First-principles data

* Sr9In3O2 in P-3m1, Ba substituting for Sr (12-fold site), 1 in 18: r²SCAN substitution energy E_sub 0.10 eV
* Au5CuBi in P4/mmm, substitutional Ag on the Cu site (AgCu), 1 in 4: vdW-DF2 (remark: doubtful: it includes the strain energy of another functional's geometry) substitution energy E_sub -0.11 eV
* PbCd5Se6 in R3, substitutional S on the Se site (SSe) (site 2 of 4), 1 in 24: r²SCAN substitution energy E_sub 0.03 eV
* NaVO2F2 in P21, substitutional Ti on the vanadium site (Ti_V), 1 in 4: r²SCAN+D3(BJ)-ATM substitution energy E_sub 0.25 eV
* Sc3Ru2Ni in P4/mmm, substitutional Zn on the Ni site (ZnNi), 1 in 4: LDA (remark: doubtful: it includes the strain energy of another functional's geometry) substitution energy E_sub 0.34 eV
* stannite Cu2CoSnS4, substitutional Pb on the Cu site (PbCu), 1 in 8: GGA-PBEsol substitution energy E_sub 1.20 eV
* Ti2Ta in P21/m, substitutional Nb on the Ti site (NbTi) (site 1 of 8), 1 in 32: r²SCAN substitution energy E_sub -0.03 eV
* CsIn3 in F222, substitutional Ga on the In site (GaIn) (6-fold site), 1 in 18: AM05 (remark: doubtful: it includes the strain energy of another functional's geometry) substitution energy E_sub 0.13 eV
* TaRuP in Pnma, substitutional Ir on the Ru site (IrRu), 1 in 8: OFR2 (remark: doubtful: it includes the strain energy of another functional's geometry) substitution energy E_sub 0.22 eV
* CeMo2CSi2 in P4/mmm, substitutional Ga on the Si site (GaSi), 1 in 8: SevenNet-l3i5 (machine-learned potential) substitution energy E_sub 0.65 eV
* Li2CaHfF8 in I-4, substitutional Cl on the F site (ClF) (next to 1 Hf and 1 Li), 1 in 32: r²SCAN+rVV10 (remark: doubtful: it includes the strain energy of another functional's geometry) substitution energy E_sub 3.18 eV
* Y3ScPt12 in P4/mmm, substitutional Ca on the Y site (CaY) (site 2 of 2), 1 in 6: MACE-MPA-0 (machine-learned potential) substitution energy E_sub 1.61 eV
* Cu3SbSe4 in I-42m, substitutional Ru on the Sb site (RuSb), 1 in 4: PET-MAD-S 1.6 (machine-learned potential) substitution energy E_sub 0.34 eV
* NbS2, Bi substituting for Nb in a sheet, 1 in 12: r²SCAN (remark: doubtful: it includes the strain energy of another functional's geometry) substitution energy E_sub 3.42 eV
* Sn2InSbSe5 in P21, substitutional Al on the Sn site (AlSn) (2-fold site), 1 in 8: rVV10 (remark: doubtful) substitution energy E_sub 0.19 eV
* Ba2SrIn in P4mm, substitutional Cs on the Ba site (CsBa) (12-fold site), 1 in 16: GGA-PBEsol substitution energy E_sub 0.46 eV